DFT results

When Mn3Pt (Pm-3m, no. 221) (spins up-up-down) is calculated with DFT-LDA (remark: doubtful: it includes the strain energy of another functional's geometry), the energy relative to the parallel start is -75.67 meV per Mn atom.
We ran mBEEF on MnZn (P4/mmm, no. 123) (spins up-up-down) (remark: doubtful) and found that its energy relative to the parallel start is 32.44 meV per Mn atom.
We ran DFT-LDA on Mn2Ti (Fd-3m, no. 227) (spins tetrahedral) (remark: doubtful: it includes the strain energy of another functional's geometry) and found that its energy relative to the parallel start is -4.020 meV per Mn atom.
We ran r2SCAN+rVV10 on MnSnSe4 (P2/m) (spins up-up-down-down) (remark: doubtful) and found that its energy relative to the parallel start is 29.76 meV per Mn atom.